Calculated properties

triclinic As2Te3 (arsenic telluride) (P-1, triclinic)
functional: PBEsol+D3(BJ)
calculated highest occupied to lowest unoccupied eigenvalue gap: 0.188 eV

Al2PSb (Pmc21), (010) surface, 14.2 Å film
functional: r²SCAN
calculated direct gap E_g,dir: 0.810 eV

Ti2Ag (I4/mmm)
functional: GGA-PBEsol
DOS within ~0.4 eV of E_F: 0.801 states/eV per atom

Al5Sb3Se3 (Pmm2)
functional: PET-OMat-S (machine-learned potential)
E_form: -0.43 eV/atom

cubic Nb6AlGa (Pm-3, cubic)
functional: GGA-PBEsol
DOS within ~0.4 eV of E_F: 1.234 states/eV per atom
formation energy referenced to the Pm-3n phases of Nb3Al and Nb3Ga: -2.848 meV per atom

CdSn3Zn2O6 (Pm)
functional: HSE06+D3(BJ)
calculated widest gap in the density of states around E_F: 0.615 eV
calculated highest occupied to lowest unoccupied eigenvalue gap: 0.615 eV

Al5GaP5As (P1)
functional: r2SCAN+D3(BJ)-ATM
m_h* (harmonic average over directions): 0.327 m₀
formation energy referenced to the C2 phases of Ga6P5As and Al6P5As: 3.293 meV per atom

orthorhombic Ta13W3 (Amm2, orthorhombic), neutral W vacancy (VW) (next to 7 Ta and 1 W), tungsten-rich, 32 atoms/cell
functional: r2SCAN+D3(BJ)
defect formation enthalpy ΔH_f: 3.46 eV

hexagonal LuTeH (P-6m2, hexagonal)
functional: r²SCAN
single-crystal elastic constant C44: 65.49 GPa
Poisson's ratio (Voigt–Reuss–Hill average): 0.200
polycrystalline longitudinal elastic wave velocity v_l: 4.131 km s⁻¹
polycrystalline shear wave velocity: 2.530 km s⁻¹
Debye temperature (elastic): 314.9 K

orthorhombic HfTiV2O8 (Imm2, orthorhombic), neutral vanadium vacancy (Vac_V) (site 1 of 2), cell size N_atoms = 36
functional: PBEsol+DMFT
largest screened d-shell local moment in the paramagnetic phase: 0.804 Bohr magnetons
maximum short-time (τ = 0) d-shell moment: 1.573 Bohr magnetons

monoclinic RuRhTe4 (P21/c, monoclinic), (010) slab, 12.8 Å thin film
functional: LDA
remark: doubtful: it includes the strain energy of another functional's geometry
E_surf: 0.86 J m-2

orthorhombic K2NaLiAg4I8 (P222, orthorhombic)
functional: LDA
remark: doubtful: it includes the strain energy of another functional's geometry
formation energy referenced to the I222 phases of KLiAg2I4 and KNaAg2I4: 5.485 meV per atom

cubic KVCl6 (F-43m, cubic), Mo substituting for vanadium (Mo_V), site fraction 1/4
functional: r²SCAN
lattice parameter a: 9.713 angstrom
⟨d_NN⟩ (dopant site, 6-fold coordination): 2.322 angstrom
atomic volume change ΔΩ/Ω_0: 0.526 %

orthorhombic Ta2O5 (tantalum pentoxide) (Pbam, orthorhombic)
functional: r²SCAN
m_e*: 0.73 m₀

triclinic CsPH (P1, triclinic), K substituting for Cs (KCs) (10-fold site), site fraction 1/12
functional: SG4
ΔE_sub: 0.22 eV

hexagonal Sc2Se (P63/mmc, hexagonal), (10-11) slab, 8.9 Å thin film
functional: GGA-PBEsol
work function Φ: 3.43 eV